First-principles data

| Crystal | Symmetry | Case | Method | Remark | Surface energy [J/m²] | experimental value |
|---|---|---|---|---|---|---|
| HfTiRuCu | P4mm | (110) surface, 4.4 Å film | SevenNet-l3i5 (machine-learned potential) | - | 1.44 | - |
| NbWO₄(1 0 0) slab | P-42₁m | 9.9 Å thin film | r2SCAN | doubtful: it includes the strain energy of another functional's geometry | 1.30 | - |
| PtPdZn₂(0 0 1) slab | Cmcm | 6.1 Å thin film | PBE | doubtful: it includes the strain energy of another functional's geometry | 1.29 | - |
| β-sodium disulfide(11-20) slab | - | 4.5 Å thin film | PBEsol | - | 0.37 | - |
| TiFeSb₄(1 0 0) slab | I422 | 13.3 Å thin film | WC | doubtful: it includes the strain energy of another functional's geometry | 0.81 | - |
| WSiC₂(11-20) slab | R3m | 9.3 Å thin film | LDA | doubtful: it includes the strain energy of another functional's geometry | 2.29 | - |
| GeSiO4 | C2221 | (110) surface, 5.0 Å film | revTPSS | doubtful: it includes the strain energy of another functional's geometry | 0.54 | - |
| TiAl (titanium aluminide) | P-6m2 | (11-20) surface plane, 5.7 Å thin film | PBE | doubtful: it includes the strain energy of another functional's geometry | 1.49 | - |
| TiTaSi₄(1 0 0) slab | C2/m | 13.6 Å thin film | PBEsol | - | 1.72 | - |
| Ga3AsBi2 | Imm2 | (010) surface, 19.4 Å film | PBEsol | - | 0.42 | - |
| marcasite-type cobalt ditelluride(0 0 1) slab | - | 3.9 Å thin film | PBE | - | 0.49 | - |
| MoP₂ (molybdenum diphosphide) | Cmc2₁ | (0 1 0) surface plane, 22.3 Å thin film | MACE-MPA-0 (machine-learned potential) | - | 1.28 | - |
| Ti₂HfCN₂(10-10) slab | P-3m1 | 10.6 Å thin film | LDA | - | 3.49 | - |
| Ba₂AgSb(1 1 0) slab | Fm-3m | 5.9 Å thin film | PBE | - | 0.41 | - |
| anatase (titanium dioxide) | - | (1 1 0) surface plane, 6.6 Å thin film | MACE-MPA-0 (machine-learned potential) | - | 1.17 | TiO2 (anatase, I41/amd): mean surface energy = 0.7 J/m² |
| HfNiGeSi(0 1 0) slab | P2₁/m | 7.3 Å thin film | PET-OMat-S (machine-learned potential) | - | 1.50 | - |